Computed values

r2SCAN predicts that interstitial C at the Al3Sc(111)/N-terminated TiN(111) coincidence interface (1 solute per 0.87 nm², 1:4 surface unit cell match, twist angle 0°, TiN strain -3.4% and -3.4%) (remark: not checked against measurements; an idealized interface, with no sites tried inside the TiN) has a segregation energy for the energetically preferred site, interstitial solute in bulk Al3Sc as reference (negative = stable segregation) of 0.09 eV.